Computed values

| crystal | method | radius of the largest interstitial hole, to the nearest nucleus [Å] |
|---|---|---|
| Σ3 (110) twist grain boundary in bcc W | r²SCAN | 1.96 |
| (331)[1-10] Σ19 symmetric tilt GB in CsCl-structured IrAl | r²SCAN | 2.27 |